1. HfZn5 (space group Cmmm): r2SCAN meta-GGA position of the reflectivity dip 450 nm, reflectance at the dip minimum 48 %